Calculated properties

[HSE] Cu3GeO4 (C2/m): enthalpy of formation = -1.01 eV per atom
[the RPA on a reaction (on r2SCAN's orbitals)] 1T-NiTe2 (P-3m1), reaction: uptake_S: energy released on reaction with solid S (RPA) = 0.15 eV per S atom
[r²SCAN] Mn2Cu (Fddd), (311) surface: electron work function = 4.24 eV
[r2SCAN+U] Al2WO6 (P-31m): net spin moment = 0.00 Bohr magnetons per atom
[r²SCAN] MnCo4Al3 (Pmmm): incompressibility = 172 GPa
[r²SCAN] LaMgNiN3 (P21/m): average volume per atom = 17.5 Å^3/atom
[GGA-PBEsol] ScZrNi2 (Fm-3m): density ρ = 6.76 g/cm^3, energy relative to competing phases = 53 meV atom⁻¹, DOS(EF) = 0.84 per eV per atom
[r²SCAN] CrZnP2 (P6_3/mmc): incompressibility = 95 GPa